Simulation summary

compound; space group; case; functional; remark; result
MgRh5; R32; at a pressure of 3 GPa; PET-OMAD-S (machine-learned potential); -; atomic volume 14 Å3/atom
HgZnS2; Pna21; -; r²SCAN+rVV10; -; hole effective mass (harmonic mean over directions) 0.306 m_e
K3Ag2AuCl6; C2/m; -; HSE06; -; formation enthalpy -1.3 eV atom⁻¹
MgGeP2 (magnesium germanium phosphide); I-42d; (100) in-plane biaxial strain of -1%; SevenNet-0 (machine-learned potential); -; "ΔE vs. the undeformed cell 0.949 meV atom⁻¹; half-trace of the in-plane stress tensor (compression negative) -0.676 GPa"
FrCsPb2F6; Fm-3m; (111) in-plane biaxial strain of -0.8%; HSE06; -; calculated Eg 3.9 eV
Cs2Na3LiAsP; Pm; -; PET-OMat-S (machine-learned potential); -; atomic volume 32 Å3/atom
Mg6ZnO7; I4/mmm; -; rigid-ion Morse (force field); -; atomic volume 9 Å3/atom
GeSi5; P3m1; -; HSE06; -; calculated Eg 1.1 eV
CaIrAl3; I4mm; -; PET-OMat-S (machine-learned potential); -; "elastic stiffness constant C44 29.46 GPa; isotropic Poisson ratio (VRH) 0.350; polycrystalline longitudinal sound velocity 4.639 km/s; polycrystalline shear wave velocity 2.229 km/s; Debye temperature from elastic constants 275.5 K"
CaZnP; C2/m; under uniaxial strain of +1% in the [010] direction; HSE06; -; atomic volume 22 Å3/atom
Cs2AuI; P4/mmm; -; HSE06; -; frequency of the lowest Γ-point optical mode (negative values denote imaginary frequencies) 30.79 cm^-1
Sr2PdPtH8; C2/m; -; HSE06; -; formation enthalpy -0.5 eV atom⁻¹
Cs2SiGeH6; Pm; -; PBEsol; -; calculated Eg (direct) 2.220 eV
Ta5Mo2; I4/mmm; -; EAM (force field); without LO-TO splitting; highest-frequency Γ mode without LO–TO splitting 205 cm^-1
CaMg2NP; P4/mmm; -; rVV10; -; atomic volume 17 Å3/atom
Li4SSe; P4/mmm; -; LDA; -; electron effective mass m* 0.37 m_e
PtAl6Ge2; P-62m; -; PET-OMAD-S (machine-learned potential); -; atomic volume 17 Å3/atom
IrAl; Pm; -; PBEsol; -; atomic volume 14 Å3/atom
HfNiGa; I4mm; -; HSE06; -; "elastic stiffness constant C13 114.4 GPa; elastic stiffness constant C33 218.9 GPa; elastic stiffness constant C44 59.43 GPa; isotropic Poisson ratio (VRH) 0.320; polycrystalline longitudinal sound velocity 4.485 km/s; polycrystalline shear wave velocity 2.309 km/s"
Hg2Zn3S4Se; Imm2; -; Stillinger-Weber (force field); -; frequency of the lowest Γ-point optical mode (negative values denote imaginary frequencies) 36.53 cm^-1
TaMnFeSn; F-43m; -; SCAN; -; atomic volume 14 Å3/atom
GeSiC2; P-4m2; (001) in-plane biaxial strain of +1.2%; PBEsol; -; "ΔE vs. the undeformed cell 3.786 meV atom⁻¹; half-trace of the in-plane stress tensor (compression negative) 4.558 GPa"
NbPt; P2/m; -; HSE06; -; frequency of the lowest Γ-point optical mode (negative values denote imaginary frequencies) 88.70 cm^-1
Nb2Ru2CN; Imm2; -; PET-OMAD-S (machine-learned potential); -; "Hill shear modulus 80.64 GPa; isotropic Young's modulus in the Voigt–Reuss–Hill (VRH) scheme 216.4 GPa; isotropic Poisson ratio (VRH) 0.342; polycrystalline longitudinal sound velocity 5.998 km/s; polycrystalline shear wave velocity 2.940 km/s; Debye temperature from elastic constants 426.1 K"